First-principles data

At the r²SCAN level, MgF2 (magnesium difluoride) (P4_2/mnm, No. 136) (rutile-type structure, in tension along [110], other stresses relaxed) shows an elastic modulus E in the small-strain limit of 206 GPa.
According to transition-state theory with Eckart tunneling on PBE0-D3(BJ)//ωB97X-D3(BJ), the gas-phase conversion of Mo(CH2CHCH2)4 to Mo(CH2CHCH2)3(HCOO) via protonolysis by HCOOH with release of CH3CHCH2 (remark: the same calculation in ωB97M-V missed its lab check on rates; part of the path wasn't followed, so the barrier may be higher) has a log₁₀ of the second-order rate constant (cm³ molecule⁻¹ s⁻¹) in the infinite-pressure limit at 100 °C of -27.3, a log₁₀ of the second-order rate constant (cm³ molecule⁻¹ s⁻¹) in the infinite-pressure limit at 200 °C of -24.6, a log₁₀ of the second-order rate constant (cm³ molecule⁻¹ s⁻¹) in the infinite-pressure limit at 300 °C of -22.7 and a log₁₀ of the second-order rate constant (cm³ molecule⁻¹ s⁻¹) in the infinite-pressure limit at 400 °C of -21.4.
At the PBEsol level, Ti_Mg in rock-salt magnesium monoxide (charge +1, 1 unpaired electron) (remark: sensitive to a small gap between the defect's levels) shows a harmonic titanium–oxygen stretch constant for the 2 closest oxygen atoms of 3.7 eV/Å² and a Ti–O stretching force constant for the 3rd to 6th nearest O atoms of 3.7 eV/Å².
At the rev-vdW-DF2 level, CH2OH adsorbed on Al/Cu-terminated θ-CuAl2 (101) slab shows a d_min(C–Al), adsorbate C to surface Al of 2.04 Å, a d_min(O–Al), adsorbate O to surface Al of 2.01 Å, a d(C–H) in the adsorbate of 1.10 Å, a d(C–O) in the adsorbate of 1.50 Å and a d(O–H) in the adsorbate of 0.99 Å.
At the r2SCAN+rVV10 level, the band of the Hf-O stretch of OH bonded to Hf (mixed with the motion of the slab's own bonds; 3 modes per cell) at the reacting site before the step O-H* + O-Hf(OH)3* → (O)2Hf(OH)2* + H2O (earlier: HfCl4 binds at O-H and loses Cl as HCl, then H2O replaces the grafted group's Cl with OH, releasing HCl (three times)) on hydroxylated α-Al2O3(0001) (15.3 bridging OH/nm²) (1.4 nm² cell) (remark: such values missed their lab check in r2SCAN+rVV10; less sure, as it couples to atoms that were held) shows a minimum harmonic wavenumber among the band's modes of 563 cm^-1, a harmonic frequency ω of the band's highest-frequency mode of 602 cm^-1, a harmonic wavenumber ν̃ probed by a surface-normal electric field of 585 cm^-1 and an ω_harm (E ∥ surface) of 597 cm^-1.
According to PBEsol on HSE06 geometries, the H_i-N_O associate in hexagonal lanthanum sesquioxide (charge +1, spin 1/2, on the O site with 6 La at a mean 2.73 Å, about C1 symmetry, nucleus: La with 6 O at 2.28 to 2.69 Å, 1 H at 2.52 Å and 1 N at 2.91 Å, 2.91 Å from the atom with the most spin) (remark: this charge is never the stable one; another electronic state than HSE06's; the isotropic part lacks core polarization) has an isotropic hyperfine constant a_iso of ¹³⁹La of -5.81 MHz and a b(¹³⁹La) (A∥ = a_iso + 2b) of 9.90 MHz.
At the ωB97M-V/SMD//B3LYP-D4 level, the aqueous cleavage of the Si-Ge bond of Si(OH)2-Ge on an edge of a ten-atom cage cut from silicon and capped with H, as on a (100) face, with Si elsewhere (a cluster model of SiGe) by HF (3 further explicit waters, etchant at 1 mol/L, associative path) (remark: this method missed its lab check; ωB97M-V's barriers for Ge and SiGe are far above those from measured etch rates) shows a Gibbs free energy barrier at 25 °C (largest rise from the reactants or any preceding minimum) of 52.4 kJ mol⁻¹, a base-10 logarithm of the per-bond Eyring rate in s⁻¹ at 25 °C and an etchant concentration of 1 mol L⁻¹ of 3.6 and a per-bond log_10(k_TST/L mol⁻¹ s⁻¹) at 25 °C in the dilute limit of 3.6.
At the optB88-vdW//rev-vdW-DF2 level, CH3CH2OH* → CH3CH2O* + H* on Cp-precovered Ir(111) (1.9 Cp/nm²) (1.61 nm² cell) (remark: the same calculation in rev-vdW-DF2 missed its lab check on clean surfaces' barriers; the layer has a lower arrangement that the search missed; any barrier to entering the layer is left out) shows an E_a,app (from the gas-phase reactant) of -0.08 eV.
According to r2SCAN with a full core hole, an O atom (neighbours Ga at 1.83 Å (which has 4 O), Zn at 1.94 Å (4 O), Zn at 2.02 Å (4 O); 3.4 Å from the defect) at an O vacancy (charge 0; the missing O was bonded to 1 Ga and 3 Zn; nearest metals Ga at 1.6 Å, Zn at 1.8 Å, Zn at 2.5 Å, Zn at 2.7 Å and Ga at 3.6 Å) in amorphous ternary oxide containing gallium and zinc in a mole ratio of 1 to 1 (1 eV broadening, energy scale calibrated to ZnO's measured peak) (remark: not checked against measurements; a learned potential made the glass) has a peak absorption cross section at the oxygen K edge (1st peak out of 3) of 0.92 Mb, an O K-edge XANES peak height (absolute cross section, 2nd of 3 peaks) of 0.89 Mb and a σ_peak (O K-edge XAS, peak 3 of 3) of 0.64 Mb.
At the optB86b-vdW on r2SCAN geometries level, Sn_Ti in RuTi (Pm-3m, No. 221) (remark: not checked against measurements) shows a defect formation energy of dissolved Sn, chemical potentials fixed by bulk Sn and bulk Ti of 0.98 eV.
At the LAK on r2SCAN geometries level, V-doped Si (Fd-3m, 3.12 at.% substitutional V, 1.5×10²¹ cm⁻³) (periodic array of neutral dopants, at the undoped r2SCAN lattice, no spin-orbit coupling) (remark: not checked against measurements; its carriers are neither clearly free nor bound) shows a dopant-induced CB edge shift (host-core reference) of 0.089 eV, a spectral weight P_Km(k) of the conduction band edge state of 60 %, a V contribution to the conduction band minimum of 22 % and an E_c(minority spin) − E_c(majority spin) of -0.033 eV.
According to r²SCAN, an O atom (bonded to 2 Ga and 1 Zn; 2.62 Å from the defect) at an O vacancy holding one H (charge +1; as H on metal; the missing O was bonded to 2 Ga and 1 Zn; nearest metals Ga at 1.6 Å, Zn at 2.4 Å, Ga at 2.4 Å, Ga at 3.1 Å and Ga at 3.1 Å) in amorphous ternary oxide containing gallium and zinc in a mole ratio of 2 to 1 (remark: such values missed their lab check; a learned potential made the glass) has a ¹⁷O quadrupole coupling C_Q (eQV_zz/h) of 5.63 MHz and an asymmetry parameter of the nuclear quadrupole interaction of 0.62.
According to rev-vdW-DF2, the bond scission of adsorbed CHCN that gives CH* and CN* on the Al-terminated (100) surface of NiAl (remark: this method missed its lab check) has a forward barrier E_a,fwd, referenced to the adsorbed reactant of 1.80 eV.
According to HSE06, In on P's site in zinc-blende InP (F-43m) (net spin 2 μB at charge +2 and 3 μB at charge +1) (remark: the spin is unsure; such barriers missed their lab check, and real ones can be far lower) has a Marcus barrier for electron capture in charge state +2 of 0.41 eV, a classical barrier for hole capture at charge state +1 (configuration-coordinate diagram) of 0.00 eV and a Marcus activation energy for hole capture by the defect in charge state +1 of 0.02 eV.
According to rev-vdW-DF2, a 6-layer stack of BN in Ab Ca Ab Ca Ab Bc stacking (sites lettered from the bottom, anions in capitals) (remark: not checked against measurements) has a vacuum-aligned VBM (upper-side vacuum) of -5.805 eV and an E_CBM − E_vac (top side) of -1.580 eV.
At the ωB97M-V/C-PCM//B3LYP-D4 level, the breaking of the boron–oxygen bond of B(OH)2–OSi(OH)3, a molecular model of borosilicate glass, by H3PO4 together with the H3O⁺ ion in water (3 further explicit waters, etchant at 1 mol/L, its parts already together, associative path) (remark: this method missed its lab check; in ωB97M-V/SMD it lies below a neighboring minimum, so is no barrier from that side) shows a G(TS2) − G(separated reactants) for H transfer at 25 °C of 73.6 kJ mol⁻¹ and a relative Gibbs energy of TS3 (B-O scission, 25 °C, separated reactants = 0) of 67.1 kJ mol⁻¹.